DFT results

slab model of the orthorhombic Pca21 Hf0.5Zr0.5O2 (110) surface (free-standing, 8 cation layers), polar axis c, Hf and Zr in alternate planes, in-plane lattice relaxed, with areas as cut, bare by r2SCAN+rVV10 (remark: not checked against measurements) -> lower principal in-plane strain from the bulk's lattice (positive if tensile) -0.62 %, higher principal in-plane strain from the bulk's lattice (positive if tensile) 1.21 %, energy gained by relaxing the in-plane lattice 5.1 meV per cation